Simulation summary

Ni5Cu [No. 187], (11-20) facet, 7.4 Å film
functional: EAM (force field)
E_surf: 3.2 J/m2

Ta2WAlC2 [No. 156], neutral V_Al center (next to 6 Al, 3 Ta and 3 W), 48-atom cell, from the pure elements
functional: HSE06
remark: doubtful: it includes the strain energy of another functional's geometry
ΔEf: 1.9 eV

In7P6As [No. 160]
functional: SOGGA
theoretical maximum bandgap in the neighbourhood of the Fermi energy: 0.363 eV
theoretical E_gap (HOMO-LUMO): 0.363 eV

Ta8Pt [No. 69]
functional: r2SCAN
cell volume per atom: 18 Å³/atom

Ag2Te3 [No. 71], (010) facet, 4.3 Å film
functional: PBEsol
mean density of states in a window of roughly ±0.2 eV centred on EF: 0.494 states/eV per atom

RuPdAs [No. 216], Ge_As center, 1 in 16
functional: r2SCAN
lattice parameter a: 5.746 Å
average distance from the dopant site to its 8 nearest neighbors: 2.496 Å
atomic volume change ΔΩ/Ω0: -0.010 %

BaEr2NiO5 [No. 71], (100) facet, 5.5 Å film
functional: PBEsol+DMFT
largest long-lived d-shell local moment in the paramagnetic state: 1.871 μB
highest instantaneous on-site magnetic moment of the d electrons: 1.918 μB

Ta3NbRu2 [No. 38]
functional: vdW-DF3-opt2
remark: doubtful: the average over energy may be far from the value at the Fermi level itself, and can even change the other way
mean density of states in a window of roughly ±0.4 eV centred on EF: 0.830 states/eV per atom